Simulation summary

amorphous HfO2 with 6.7 F per nm², surface Hf atom (bonded to 7 O, and to F of the adsorbate; 3.8 Å below the adsorbate-free surface's top heavy atom) beside intact adsorbed BF3, coverage 0.84 per nm²
functional: HSE06 ΔSCF on r2SCAN+rVV10 geometries
remark: its lab check passed, but had no case like this; one small patch, and a learned potential made the glass; the surface is metastable, as it has a lower form; its calibration, in a metal, may not carry over; less sure for a transition metal in a compound
binding energy E_b of the hafnium 4f7/2 level with respect to the vacuum level of the surface without adsorbates (calibrated to one measured line): 22.60 eV